Simulation summary

Compound, Space group, System, Method, Result
TaNbVN₃, P3m1, at 2 GPa, PBEsol, "near-Fermi-level density of states (DOS, window half-width ≈ 0.4 eV) 0.304 states/eV per atom"
Nb2MoO6, P42/mnm, -1.5% uniaxial strain along [001], PBEsol, "near-Fermi-level density of states (DOS, window half-width ≈ 0.4 eV) 0.388 states/eV per atom; strain energy E_s 2.660 meV/atom; σ (uniaxial, tension positive) -4.843 GPa"